Calculated properties

Q: What does GGA-PBE give for the (100) surface of orthorhombic NiGe [Pnma] (10.7 Å film)?
A: The electronic density of states near the Fermi level (within about 0.2 eV) is 0.459 states/eV per atom.

Task: estimate the GGA-PBEsol result for a two-dimensional structure of HfTaSe4 [P2/m] (1 layer) (remark: doubtful: the k-mesh, or the interpolation on it, may be too coarse).
Answer: electronic density of states near the Fermi level (within about 0.2 eV) 0.390 states/eV per atom

Task: estimate the rSCAN result for 1T-Nb2CS2.
Answer: electronic density of states near the Fermi level (within about 0.2 eV) 0.271 states/eV per atom

Task: estimate the GGA-PBE result for a (1 1 1) slab of elemental iron (Fe) [Fm-3m] (7.9 Å film).
Answer: electronic density of states near the Fermi level (within about 0.2 eV) 1.976 states/eV per atom, DOS spin polarization near E_F -2.25 % and maximum spin magnetic moment on a single atom 1.002 μ_B